DFT results

Crystal	Case	Functional	Center-to-ligand d_min(Os–C) [Å]	Center-to-ligand d_max(Os–C) [Å]	Smallest ∠(C–Os–C) [degrees]	Widest angle at osmium between two Os–C bonds [degrees]
gaseous OsMe4⁻	doublet, anion of: tetramethylosmium	ωB97X-D3(BJ)	2.020	2.150	95	157